According to transition-state theory on r2SCAN+rVV10 (no better than guessing on published processes), the initial uptake of tetrakis(ethylmethylamido)hafnium with no inhibitor on clean (100) surface of copper in comparison with amorphous SiO2 bearing 4.1 OH per square nanometer (precursor at 10 Pa) (remark: this method missed its lab check on sticking probabilities; first steps on ideal surfaces, not a film's selectivity; one patch of a glass that a learned potential made; the slab has a lower form; this approach missed its lab check on selectivity; uptake on SiO2 may be too high) has a log10 of the uptake rate on Cu(100) over that on SiO2 (150 °C) of 0.0, a log10 of the uptake rate on Cu(100) over that on SiO2 (250 °C) of 0.0 and a log10 of the uptake rate on Cu(100) over that on SiO2 (350 °C) of -0.5. At the transition-state theory on rev-vdW-DF2//r2SCAN+rVV10 (no better than guessing on published processes) level, the initial uptake of (1-ethyl-1,4-cyclohexadiene)(ethylbenzene)ruthenium after the inhibitor butanethiol (100 Pa; a layer with a one-molecule gap in each cell wherever it stays) on adsorbate-free TiN(100) versus a-Si3N4 with coverages of 4.3 NH2 nm⁻² and 4.3 NH nm⁻² (precursor at 10 Pa) (remark: this method missed its lab check on sticking probabilities; first steps on ideal surfaces, not a film's selectivity; one patch of a glass that a learned potential made; the limits are for a further step that takes 1 s or no time; the slab has a lower form; this approach missed its lab check on selectivity; uptake on Si3N4 is rough; uptake on TiN(100) may be too low) shows a lower limit of log10 of the uptake rate on TiN(100) over that on Si3N4 (150 °C) of -38.3, a lower limit of log10 of the uptake rate on TiN(100) over that on Si3N4 (250 °C) of -30.7, a lower limit of log10 of the uptake rate on TiN(100) over that on Si3N4 (350 °C) of -25.6, a upper limit of log10 of the uptake rate on TiN(100) over that on Si3N4 (150 °C) of -32.2, a upper limit of log10 of the uptake rate on TiN(100) over that on Si3N4 (250 °C) of -26.5 and a upper limit of log10 of the uptake rate on TiN(100) over that on Si3N4 (350 °C) of -22.6. According to TASK, Ta3Be2 (space group P4/mbm) (remark: not checked against measurements) has a ballistic conductance per area (across the (001) plane) of 0.966 ×10¹⁵ S/m², a ballistic conductance per area (across the (100) plane) of 0.689 ×10¹⁵ S/m², a ballistic conductance per area (across the (110) plane) of 0.659 ×10¹⁵ S/m², a ballistic conductance per area (across the (101) plane) of 0.926 ×10¹⁵ S/m², a ballistic conductance per area (across the (111) plane) of 0.888 ×10¹⁵ S/m² and a ballistic conductance per area (mean over all planes) of 0.788 ×10¹⁵ S/m². According to transition-state theory on rev-vdW-DF2//r2SCAN+rVV10, the reaction N-H* + Ru(chd)(CO)3 → N-Ru(CO)3(chd·H)* (with further changes of bonds; Ru(chd)(CO)3 = tricarbonyl(1,3-cyclohexadiene)ruthenium) on AlN(0001), with NH2 on three in four of the top Al atoms and NH3 on the rest (1.00 nm² cell, gas at 10 Pa) (remark: this method missed its lab check on sticking probabilities; includes a surface proton's move; other bonds change too; the polar slab has an unscreened field; the product can fall back, so it assumes a further step that takes 1 s; with estimated vibrations) has a log10 of the net rate per site in s⁻¹, ignoring competing reactions (150 °C) of -31.5, a log10 of the net rate per site in s⁻¹, ignoring competing reactions (250 °C) of -28.0, a log10 of the net rate per site in s⁻¹, ignoring competing reactions (350 °C) of -25.7 and a log10 of the net rate per site in s⁻¹, ignoring competing reactions (450 °C) of -23.9.